Sc3AlN4 (C2/m, No. 12), -0.75% biaxial strain in the (001) plane | vdW-DF2 | ΔE vs. the undeformed cell: 1.631 meV per atom | average of the two in-plane principal stresses (tension taken as positive): -3.088 GPa
TaNiP (P63/mmc, No. 194) | HSE06 (remark: without LO-TO splitting) | highest phonon wavenumber at q = 0 (without LO–TO splitting): 484 1/cm